{"compound": "Ti₂Sn₂S₇Se", "space_group": "P3m1, No. 156", "system": "-1.6% uniaxial strain along [1-100]", "method": "PET-OMat-S+D3(BJ) (machine-learned potential)", "strain energy Es [meV atom⁻¹]": 1.988, "uniaxial stress σ (positive in tension) [GPa]": -1.891}
{"compound": "TiNbVN3", "space_group": "Imm2", "system": "+4.5% biaxial strain in the (100) plane, other dimensions held", "method": "DFT-LDA", "remark": "doubtful", "strain energy Es [meV atom⁻¹]": 83.62}
{"compound": "Cd₃ZnTe₂Se₂", "space_group": "Cmm2, No. 35", "system": "+1.5% uniaxial strain along [010]", "method": "PET-OMAD-S (machine-learned potential)", "strain energy Es [meV atom⁻¹]": 0.925, "uniaxial stress σ (positive in tension) [GPa]": 0.681}
{"compound": "Ag-In compound Ag₃In", "space_group": "P-3m1, No. 164", "system": "+1.2% biaxial strain in the (0001) plane", "method": "PET-OMat-S (machine-learned potential)", "strain energy Es [meV atom⁻¹]": 2.470, "average in-plane stress (σxx + σyy)/2 (tensile > 0) [GPa]": 1.601}